At the r2SCAN level, a Ga atom (bonded to 4 O; 2.37 Å from the defect) at interstitial H (charge +1; as a hydroxyl; nearest metals Ga at 2.4 Å, Ga at 2.6 Å, Zn at 2.6 Å, Zn at 2.9 Å and Ga at 3.0 Å) in amorphous InGaZnO₄ with a low mass density of 5.53 g cm⁻³ (remark: such values missed their lab check; a learned potential made the glass) shows a ⁷¹Ga C_Q of -18.6 MHz and an electric field gradient asymmetry parameter of 0.69.